- am-SiO$_2$ with a surface concentration of 4.1 Si-CH$_3$ moieties per nm², C atom (in a molecule with no bond to the surface; bonded to 2 H, C and Si) of intact adsorbed Si(nPr)(OMe)3, coverage 0.69 per nm²: r2SCAN ΔSCF on r2SCAN+rVV10 geometries (remark: not checked against measurements; one small patch, and a learned potential made the glass) core-level C 1s binding-energy shift (relative to C bonded to 2 H, C and Si in gaseous Si(nPr)(OMe)3) -0.74 eV, initial-state part of the C 1s shift (relative to C bonded to 2 H, C and Si in gaseous Si(nPr)(OMe)3) -0.14 eV, final-state (screening) part of the C 1s shift (relative to C bonded to 2 H, C and Si in gaseous Si(nPr)(OMe)3) -0.60 eV